At the GGA-PBEsol level, Cu2ZnSiSe4 in Fmm2 shows a hole mass (harmonic mean over directions) of 0.183 m_e and a median energy of the optical transitions of 4.000 eV.